| formula | symmetry | system | method | E_vac − E_CBM [eV] |
|---|---|---|---|---|
| BaPdO₃ | P6₃mc | (101̄0)-oriented surface, 14.7 Å slab | r2SCAN | 2.24 |
| SrLa₂SnO₆ | P2₁/c | (001)-oriented surface, 6.0 Å slab | PBEsol | 3.02 |
| Rb₂PBr₅ | I4mm | (100)-oriented surface, 11.6 Å slab | WC | 3.27 |
| HgGa₄As₄S | R3m | (112̄0)-oriented surface, 6.0 Å slab | r2SCAN | 4.58 |